Computed values

1. (110)-oriented PbLi2Sn surface (Fm-3m, No. 225), t_film = 5.0 Å: WC vacuum work function 3.25 eV
2. Ta4NbC5 (R-3m, No. 166), tungsten substitutional on tantalum (WTa) (site 1 of 2), 25% W-doped: PBE unit cell dimension a 3.155 Å, cell parameter along the c axis 38.59 Å, mean dopant-site bond length (CN = 6) 2.206 Å, change in average atomic volume -1.345 %
3. In3P2As (P-3m1), neutral P vacancy, 24-atom cell: LDA (remark: doubtful) DOS within ~0.4 eV of E_F 0.374 states/eV per atom
4. GaBP2 (R3m, No. 160), tin substitutional on gallium (SnGa), 1 in every 7 substituted: rev-vdW-DF2 (remark: doubtful) substitution energy E_sub 2.11 eV
5. rock-salt GaN (Fm-3m, No. 225): PBE0 computed energy gap 2.33 eV [observed: GaN (P63mc): band gap = 3.42 eV (direct)]
6. Cd2STe (P3m1), (11-20) surface, 6.5 Å film: PBE E_vac − E_CBM 3.75 eV
7. (110)-oriented CoNi2Si6 surface (Immm, No. 71), t_film = 6.2 Å: PBEsol mean nearest-neighbour (NN) spacing 2.274 Å, film thickness (nucleus to nucleus) 4.375 Å, minimum nearest-neighbour distance 2.256 Å
8. AuCu3-type YSn3 (Pm-3m), (111) surface, 13.4 Å film: r²SCAN mean nearest-neighbour (NN) spacing 3.142 Å, film thickness (nucleus to nucleus) 11.00 Å, minimum nearest-neighbour distance 3.097 Å